DFT results

PBEsol on r2SCAN geometries predicts that Cu in an interstitial site at the intrinsic (111) stacking fault in cubic AlAs (space group F-43m) (q = +1) (remark: not checked against measurements) has a minimum segregation energy over sites in the planar fault, for the side of the polar fault on which the defect has the lower energy, negative if bound to the fault of 0.123 eV and a dopant segregation energy at the most favorable site near the fault, taken from the side of the polar fault with the lower dopant energy, negative values meaning segregation is favored of -0.005 eV.

PBEsol on r2SCAN geometries predicts that antimony on the gold sublattice at the γ_us configuration for (111) slip by 1/6[11-2] in cubic Au (space group Fm-3m) (remark: not checked against measurements) has an E_seg at the site nearest the fault plane, negative for binding of -0.133 eV.